crystal; system; functional; remark; result
amorphous oxide of In and Ga in the atomic ratio 1:1; "O atom (bonded to 3 In; 3.24 Å from the defect) at an O vacancy (charge 0; the missing O was bonded to 3 In and 1 Ga; nearest metals In at 1.6 Å, In at 2.0 Å, Ga at 2.4 Å, In at 2.4 Å and In at 3.7 Å)"; DFT (r2SCAN); "such values missed their lab check; a learned potential made the glass"; "¹⁷O C_Q 5.21 MHz; asymmetry parameter η of the electric field gradient tensor 0.40"
GaN in the flat-layer P6_3/mmc-type hexagonal structure (planarity imposed), with Mg on 16.7% and Si on 16.7% of cation sites; clamped to the wurtzite phase's (0001) plane at -2% biaxial strain, one quasi-random Ga32Mg8Si8N48 cell; DFT (LDA); not checked against measurements; energy referenced to the wurtzite film 619.9 meV per formula unit